the lithium magnesium aluminum fluoride LiMgAlF6 (No. 102) (temperature: 300) was studied in Boltzmann equation in PET-MAD, on a structure that the potential relaxed and DFT didn't, where its direction-averaged lattice thermal conductivity at 300 K from the phonon BTE with a machine-learning interatomic potential equals 7.06 W/(m K), its lattice thermal conductivity along the most conductive direction at 300 K from the Boltzmann transport equation with a machine-learned potential equals 7.11 W/(m K), its min. principal κ_L (300 K, BTE, MLIP) equals 6.95 W/(m K), its MLIP-based Boltzmann-transport lattice thermal conductivity anisotropy (highest/lowest direction) at 300 K equals 1.02, its mean phonon thermal conductivity κ_ph at 300 K for isotopically pure material (Boltzmann transport, machine-learned force field) equals 7.08 W/(m K) and its MLIP-BTE average phonon linewidth normalized by frequency at 300 K equals 2.20 %.
Within DFT-HSE06, RbLi3Lu2O5 (Cmcm) (remark: without LO-TO splitting) is found to have a top zone-centre optical mode of 657 cm⁻¹.
AgCd3 (Fm-3m) was studied in DFT-r2SCAN, where its magnetic moment per atom equals 0.00 μB per atom.
TiVSiO6 (No. 102) was studied in r²SCAN+U, where its bulk modulus equals 256 GPa.